First-principles data

## rutile SnO₂ [P4₂/mnm], substitutional Au impurity at the Sn site (AuSn), charge -1, spin 1, about D2h symmetry, nucleus: O with 2 Sn at 2.02 Å and 1 Au at 2.13 Å, 2.13 Å from the atom with the most spin, mean of 2 alike
r2SCAN on HSE06 geometries results
remark: the ground state is unsure
quadrupole coupling eQVzz/h of ¹⁷O: 7.41 MHz
net spin on the atom (in its Voronoi cell): 0.128 electrons

## alpha-Al₂O₃ [R3̄c], substitutional Os impurity at the Al site (OsAl), charge +1, spin 1, about C1 symmetry, nucleus: O with 3 Al at 1.90 to 2.07 Å and 1 Os at 1.98 Å, 1.98 Å from the atom with the most spin
DD-PBE0 on HSE06 geometries results
remark: not fully relaxed; the sign means little, as η is near 1
quadrupole coupling eQVzz/h of ¹⁷O: 3.07 MHz

## HfZrO4 [Pc], Al on Zr's site next to W on Hf's site, polar orthorhombic phase, Hf and Zr in alternate (001) planes, charge 0, spin 1/2, about C1 symmetry, nucleus: O with 1 W at 1.91 Å, 1 Hf at 2.23 Å and 1 Zr at 2.23 Å, 1.91 Å from the atom with the most spin
r2SCAN on HSE06 geometries results
quadrupole coupling eQVzz/h of ¹⁷O: 3.02 MHz
net spin on the atom (in its Voronoi cell): 0.032 electrons

## monoclinic HfO₂, substitutional Sr impurity at the Hf site paired with a substitutional Ta impurity at the Hf site (SrHf–TaHf), charge -2, spin 1/2, about C1 symmetry, nucleus: O with 1 Hf at 1.98 Å, 1 Ta at 2.00 Å and 1 Sr at 2.43 Å, 2.0 Å from the atom with the most spin
PBEsol on HSE06 geometries results
remark: the sign means little, as η is near 1
quadrupole coupling eQVzz/h of ¹⁷O: -1.71 MHz

## baddeleyite (ZrO₂), substitutional Ga impurity at the Zr site (GaZr), charge 0, spin 1/2, about C1 symmetry, nucleus: O with 3 Zr at 2.03 to 2.18 Å, 2.93 Å from the atom with the most spin
r2SCAN on HSE06 geometries results
remark: a lower, rearranged state exists
quadrupole coupling eQVzz/h of ¹⁷O: -1.05 MHz
net spin on the atom (in its Voronoi cell): 0.034 electrons

## HfSiO₄ [I4₁/amd], substitutional B impurity at the Si site paired with Si on the Hf site (BSi–SiHf), charge 0, spin 1/2, about C1 symmetry, nucleus: O with 1 Si at 1.59 Å and 1 Hf at 2.00 Å, 2.12 Å from the atom with the most spin
r2SCAN on HSE06 geometries results
remark: a lower, rearranged state exists
quadrupole coupling eQVzz/h of ¹⁷O: 3.71 MHz
net spin on the atom (in its Voronoi cell): 0.256 electrons